Q: What does DFT (r2SCAN) give for rhombohedral Nb2Cr3Ga (R-3m)?
A: The mean Bader basin volume V_Bader of Nb is 15.3 Å3, the mean Bader basin volume V_Bader of Cr is 12.9 Å3 and the mean Bader basin volume V_Bader of Ga is 14.8 Å3.

Task: estimate the DFT (r2SCAN) result for rhombohedral Ba2Mg16Zn (R3m).
Answer: mean Bader basin volume V_Bader of Ba 32.0 Å3, mean Bader basin volume V_Bader of Mg 24.0 Å3 and mean Bader basin volume V_Bader of Zn 36.9 Å3

Task: estimate the DFT (r2SCAN) result for rhombohedral CoRh2Ga4 (R-3m).
Answer: mean Bader basin volume V_Bader of Co 11.6 Å3, mean Bader basin volume V_Bader of Rh 18.3 Å3 and mean Bader basin volume V_Bader of Ga 13.1 Å3

Q: What does DFT (r2SCAN) give for orthorhombic potassium heptafluorotantalate (Pnma)?
A: The mean Bader basin volume V_Bader of K is 19.3 Å3, the mean Bader basin volume V_Bader of Ta is 8.6 Å3 and the mean Bader basin volume V_Bader of F is 15.5 Å3.